Simulation summary

Compound, Case, Theory, Remark, Result
splitting of surface-bound CH3Cl into surface-bound CH3 and one chlorine adatom on the (001) face of beta-Mo2N terminated by molybdenum and nitrogen, -, RPBE//rev-vdW-DF2, -, activation energy from the adsorbed reactant 0.44 eV; energy of the activated complex relative to the reactant in the gas phase 0.32 eV
reaction cyclo[CH(SiCl2)CHCHCHCH]* → cyclo[CH(SiCl)CHCHCHCH]* + Cl* on Si-terminated ZrSi2(021) (axes c < a < b), -, optB88-vdW//rev-vdW-DF2, the same calculation in rev-vdW-DF2 missed its lab check, activation energy from the adsorbed reactant 0.63 eV
CCC(CH2)CO* → CH2CCC* + CO* on Ru(10-15), -, optB88-vdW//rev-vdW-DF2, the same calculation in rev-vdW-DF2 missed its lab check, activation energy from the adsorbed reactant 0.86 eV
CH3CHCH2_ads → CH3CHCH_ads + H_ads on silicon-terminated CoSi2(111), -, rev-vdW-DF2, this method missed its lab check; the saddle has no imaginary mode on a rigid slab, activation energy from the adsorbed reactant 0.68 eV; energy of the activated complex relative to the reactant in the gas phase 0.03 eV
the reaction SiFCH3* → SiCH3* + F* on Ni-terminated δ-Ni2Si(100) (axes b < a < c), -, rev-vdW-DF2, this method missed its lab check, activation energy from the adsorbed reactant 0.80 eV
the reaction AlH(iPr-amd)* → AlH* + iPr-amd* on Al-terminated θ-CuAl2(001), "iPr-amd: N,N'-diisopropylacetamidinate", RPBE//rev-vdW-DF2, the saddle has no imaginary mode on a rigid slab, activation energy from the adsorbed reactant 1.17 eV
reaction TiCpCl3* → TiCl3* + (Cp)* on Si-terminated TiSi(210) (axes b < c < a), -, optB88-vdW//rev-vdW-DF2, the same calculation in rev-vdW-DF2 missed its lab check; DFT didn't follow the whole path, activation energy from the adsorbed reactant 0.79 eV; energy of the activated complex relative to the reactant in the gas phase -1.37 eV
reaction Hhfac* → hfac* + H* on Cu(111), "Hhfac: hexafluoroacetylacetone (enol), hfac: hexafluoroacetylacetonate", rev-vdW-DF2, this method missed its lab check, activation energy from the adsorbed reactant 0.78 eV; energy of the activated complex relative to the reactant in the gas phase 0.31 eV
SiF2CH3 dissociation into CH3 and SiF2 on the Si-terminated (011) surface of IrSi (lattice axes b < a < c), -, RPBE//rev-vdW-DF2, -, activation energy from the adsorbed reactant 0.67 eV
SiH3Cl(a) → SiH2Cl(a) + H(a) on the (110) face of CsCl-prototype RuSi terminated by both Ru and Si, -, RPBE//rev-vdW-DF2, it probably has a faster way to split, activation energy from the adsorbed reactant 0.38 eV; energy of the activated complex relative to the reactant in the gas phase -0.55 eV
"SiClF_ad → SiF_ad + Cl_ad on PtSi (011) (Si-terminated, axes b < a < c)", -, rev-vdW-DF2, this method missed its lab check, activation energy from the adsorbed reactant 0.43 eV
reaction Al(dmap)(CH3)2* → Al(dmap)(CH3)* + CH3* on Al/Ni-terminated NiAl(110), dmap: 1-dimethylamino-2-propoxide, rev-vdW-DF2, this method missed its lab check, activation energy from the adsorbed reactant 0.41 eV; energy of the activated complex relative to the reactant in the gas phase -1.02 eV
CH2C(O)CHCO* → CH2C(CH)O* + CO* on Ni(111), -, optB88-vdW//rev-vdW-DF2, the same calculation in rev-vdW-DF2 missed its lab check, activation energy from the adsorbed reactant 0.62 eV
reaction Ti(C2H5)CpCl2* → TiCpCl2* + C2H5* on Al-terminated γ-TiAl(110), -, optB88-vdW//rev-vdW-DF2, "the same calculation in rev-vdW-DF2 missed its lab check; the program warned about an electronic state; the barrier may be far too high, as the path may not begin at the reactant's lowest pose", activation energy from the adsorbed reactant 1.24 eV
reaction Ir(EtCp)(cod)* → Ir(EtCp)* + cod* on Ir(211), "cod: 1,5-cyclooctadiene", RPBE//rev-vdW-DF2, "the barrier may be far too high, as the path may not begin at the reactant's lowest pose; the saddle is mainly another motion than the bond's breaking", activation energy from the adsorbed reactant 2.24 eV; energy of the activated complex relative to the reactant in the gas phase 1.63 eV
the reaction cyclo[C(CH3)CH2CH2CHCH]* → MeCpH* + H* on Rh(111), MeCpH: 1-methylcyclopentadiene, RPBE//rev-vdW-DF2, the saddle is mainly another motion than the bond's breaking, activation energy from the adsorbed reactant 0.40 eV